Zr3Pd2PtGa3 in P-6 / DFT (r2SCAN) / main component Vzz of the EFG tensor at Pt: 8.61 ×10²¹ V/m² / asymmetry parameter η of the Pt EFG tensor: 0.00
Na2AuNpO6 in C2/m / DFT (r2SCAN) / main component Vzz of the EFG tensor at Au: 13.7 ×10²¹ V/m² / asymmetry parameter η of the Au EFG tensor: 0.29
Ba2CuAuP2 in #187 / r²SCAN+rVV10 / main component Vzz of the EFG tensor at Au: 59.8 ×10²¹ V/m² / asymmetry parameter η of the Au EFG tensor: 0.00 / magnitude of the Au quadrupole coupling constant: 791 MHz / highest ν_NQR(Au): 395 MHz
Ca2LaAu in #62 / DFT (r2SCAN) / main component Vzz of the EFG tensor at Au: 21.7 ×10²¹ V/m² / asymmetry parameter η of the Au EFG tensor: 0.89 / magnitude of the Au quadrupole coupling constant: 287 MHz / highest ν_NQR(Au): 162 MHz
Hf2ZrIr2CuAl3 in Amm2 / DFT (r2SCAN) / main component Vzz of the EFG tensor at Ir: 42.7 ×10²¹ V/m² / asymmetry parameter η of the Ir EFG tensor: 0.03 / magnitude of the Ir quadrupole coupling constant: 843 MHz / highest ν_NQR(Ir): 422 MHz
Mg2Ir2Al in #127 / DFT (r2SCAN) / main component Vzz of the EFG tensor at Ir: -9.10 ×10²¹ V/m² / asymmetry parameter η of the Ir EFG tensor: 0.26
RbAu(N3)4 in #15 / DFT (r2SCAN) / main component Vzz of the EFG tensor at Au: 18.6 ×10²¹ V/m² / asymmetry parameter η of the Au EFG tensor: 0.06
LiMgIrO4 in #74 / DFT (r2SCAN) / main component Vzz of the EFG tensor at Ir: -5.20 ×10²¹ V/m² / asymmetry parameter η of the Ir EFG tensor: 0.56 / magnitude of the Ir quadrupole coupling constant: 103 MHz / highest ν_NQR(Ir): 53.9 MHz
Ag2HgZnF6 in #14 / DFT (r2SCAN) / main component Vzz of the EFG tensor at Hg: 2.44 ×10²¹ V/m² / asymmetry parameter η of the Hg EFG tensor: 0.99 / magnitude of the Hg quadrupole coupling constant: 22.8 MHz / highest ν_NQR(Hg): 13.1 MHz
La2PtAu3Ga4 in #115 / DFT (r2SCAN) / main component Vzz of the EFG tensor at Pt: 0.20 ×10²¹ V/m² / asymmetry parameter η of the Pt EFG tensor: 0.00
LaOsSi3 in #107 / DFT (r2SCAN) / main component Vzz of the EFG tensor at Os: -6.26 ×10²¹ V/m² / asymmetry parameter η of the Os EFG tensor: 0.00
ScIrSn in #194 / DFT (r2SCAN) / main component Vzz of the EFG tensor at Ir: 35.2 ×10²¹ V/m² / asymmetry parameter η of the Ir EFG tensor: 0.00
SrNiAuGa2 in P4/nmm / DFT (r2SCAN) / main component Vzz of the EFG tensor at Au: -4.19 ×10²¹ V/m² / asymmetry parameter η of the Au EFG tensor: 0.00 / magnitude of the Au quadrupole coupling constant: 55.4 MHz / highest ν_NQR(Au): 27.7 MHz
Co4Ni15Al in #123 / DFT (r2SCAN) / main component Vzz of the EFG tensor at Al: -0.11 ×10²¹ V/m² / asymmetry parameter η of the Al EFG tensor: 0.00 / magnitude of the Al quadrupole coupling constant: 0.397 MHz / highest ν_NQR(Al): 0.119 MHz
Ba3Ir2NbO9 in #194 / DFT (r2SCAN) / main component Vzz of the EFG tensor at Ir: 22.2 ×10²¹ V/m² / asymmetry parameter η of the Ir EFG tensor: 0.03 / magnitude of the Ir quadrupole coupling constant: 439 MHz / highest ν_NQR(Ir): 219 MHz
La8Co3Pt2 in C2/m / DFT (r2SCAN) / main component Vzz of the EFG tensor at Pt: -8.13 ×10²¹ V/m² / asymmetry parameter η of the Pt EFG tensor: 0.75
RbAuPuS3 in Cmcm / r²SCAN+rVV10 / main component Vzz of the EFG tensor at Au: -22.3 ×10²¹ V/m² / asymmetry parameter η of the Au EFG tensor: 0.27
Fe2IrGa in P4/mmm / DFT (r2SCAN) / main component Vzz of the EFG tensor at Ir: -25.1 ×10²¹ V/m² / asymmetry parameter η of the Ir EFG tensor: 0.00 / magnitude of the Ir quadrupole coupling constant: 494 MHz / highest ν_NQR(Ir): 247 MHz
RbCdAuSe2 in #67 / r²SCAN+rVV10 / main component Vzz of the EFG tensor at Au: -47.6 ×10²¹ V/m² / asymmetry parameter η of the Au EFG tensor: 0.45 / magnitude of the Au quadrupole coupling constant: 629 MHz / highest ν_NQR(Au): 325 MHz
Au2Zn8Sn in #12 / DFT (r2SCAN) / main component Vzz of the EFG tensor at Au: -6.39 ×10²¹ V/m² / asymmetry parameter η of the Au EFG tensor: 0.36 / magnitude of the Au quadrupole coupling constant: 84.5 MHz / highest ν_NQR(Au): 43.1 MHz
LaAuS2 in #57 / DFT (r2SCAN) / main component Vzz of the EFG tensor at Au: 41.9 ×10²¹ V/m² / asymmetry parameter η of the Au EFG tensor: 0.79
BaCa2Ir in Cmcm / r²SCAN+rVV10 / main component Vzz of the EFG tensor at Ir: -14.0 ×10²¹ V/m² / asymmetry parameter η of the Ir EFG tensor: 0.46 / magnitude of the Ir quadrupole coupling constant: 276 MHz / highest ν_NQR(Ir): 143 MHz
PtInSb in #129 / DFT (r2SCAN) / main component Vzz of the EFG tensor at Pt: -1.48 ×10²¹ V/m² / asymmetry parameter η of the Pt EFG tensor: 0.00
ScNiPt6 in #123 / DFT (r2SCAN) / main component Vzz of the EFG tensor at Ni: 2.64 ×10²¹ V/m²
K2IrO4 in C2/m / DFT (r2SCAN) / main component Vzz of the EFG tensor at Ir: 23.8 ×10²¹ V/m² / asymmetry parameter η of the Ir EFG tensor: 0.18
Na2AuInI6 in #146 / r²SCAN+rVV10 / main component Vzz of the EFG tensor at Au: 38.7 ×10²¹ V/m² / asymmetry parameter η of the Au EFG tensor: 0.00 / magnitude of the Au quadrupole coupling constant: 512 MHz / highest ν_NQR(Au): 256 MHz
CaPt4Ge2 in #136 / DFT (r2SCAN) / main component Vzz of the EFG tensor at Pt: -8.42 ×10²¹ V/m² / asymmetry parameter η of the Pt EFG tensor: 0.61
Pd12Pt6Sn in #148 / DFT (r2SCAN) / main component Vzz of the EFG tensor at Pt: -2.05 ×10²¹ V/m² / asymmetry parameter η of the Pt EFG tensor: 0.52
LaPt2Cu in #166 / DFT (r2SCAN) / main component Vzz of the EFG tensor at Pt: 25.7 ×10²¹ V/m² / asymmetry parameter η of the Pt EFG tensor: 0.00
NbAu2Zn in #123 / DFT (r2SCAN) / main component Vzz of the EFG tensor at Au: -1.28 ×10²¹ V/m² / asymmetry parameter η of the Au EFG tensor: 0.00
IrPd3Pt4 in #139 / DFT (r2SCAN) / main component Vzz of the EFG tensor at Ir: -1.48 ×10²¹ V/m² / asymmetry parameter η of the Ir EFG tensor: 0.00 / magnitude of the Ir quadrupole coupling constant: 29.1 MHz / highest ν_NQR(Ir): 14.6 MHz / main component Vzz of the EFG tensor at Pt: 1.81 ×10²¹ V/m² / asymmetry parameter η of the Pt EFG tensor: 0.72
Ca2LaNi8Pt in #166 / DFT (r2SCAN) / main component Vzz of the EFG tensor at Pt: -31.0 ×10²¹ V/m² / asymmetry parameter η of the Pt EFG tensor: 0.00